First-principles data

We ran PET-OMat-S (machine-learned potential) on CuAu-ordered Ga0.5Al0.5N in P-4m2 (uniaxial strain ∥ [001]: -1%) (remark: without LO-TO splitting) and found that its top zone-centre optical mode is 672 cm⁻¹. We ran PET-OMAD-S (machine-learned potential) on the In-Pt compound InPt2 in Fd-3m (remark: without LO-TO splitting) and found that its top zone-centre optical mode is 253 cm⁻¹.